## alpha-gallium(III) nitride, B substitutional on Ga paired with a Ca substitutional on Ga, in its lowest form at each charge
hybrid DFT (HSE06) results
remark: not checked against measurements
Ω_rel for q = -1 with EF at the valence-band maximum: 2.2 Å^3
Ω_rel for q = -1 with EF at the conduction-band minimum: -3.9 Å^3
dE_f/dε_∥ ((001) biaxial strain, tension positive, charge state -1, EF = E_VBM): -122 meV/%
strain derivative of the defect formation energy for uniaxial stress along [100] (tensile strain positive), charge state -1, EF at the VBM, minimum over defect orientations: -90 meV/%
strain coefficient of the formation energy (tension positive) for uniaxial loading along [100] with free lateral relaxation, most positive over orientations, charge -1, Fermi level at EV: 56 meV/%

## cubic BAs (F-43m), Be on B's site next to C on As's site, in its lowest form at each charge
hybrid DFT (HSE06) results
remark: not checked against measurements
Ω_rel for q = -1 with EF at the valence-band maximum: -10.5 Å^3
Ω_rel for q = -1 with EF at the conduction-band minimum: -9.4 Å^3
dE_f/dε_∥ ((001) biaxial strain, tension positive, charge state -1, EF = E_VBM): 145 meV/%
strain derivative of the defect formation energy for uniaxial stress along [110] (tensile strain positive), charge state -1, EF at the VBM, minimum over defect orientations: 67 meV/%
strain coefficient of the formation energy (tension positive) for uniaxial loading along [110] with free lateral relaxation, most positive over orientations, charge -1, Fermi level at EV: 76 meV/%

## zincblende indium(III) phosphide (#216), Ar in an interstitial position, in the lowest form on its migration path
hybrid DFT (HSE06) results
remark: a rival form or path lies close; the same calculation in r2SCAN missed its lab check
V_rel (q = 0): 25.0 Å^3

## diamond cubic silicon (#227), substitutional Bi atom paired with a single vacancy, in its lowest form at each charge
hybrid DFT (HSE06) results
remark: the spin is unsure
V_rel (q = 0): 1.9 Å^3
minimum dE_f/dε over defect orientations for biaxial tensile strain in the (001) plane, charge state 0: -39 meV/%
maximum dE_f/dε over defect orientations for biaxial tensile strain in the (001) plane, charge state 0: -2 meV/%
minimum ∂E_form/∂ε over orientations, uniaxial tension along [110] with lateral relaxation, charge state 0: -33 meV/%
maximum ∂E_form/∂ε over orientations, uniaxial tension along [110] with lateral relaxation, charge state 0: 7 meV/%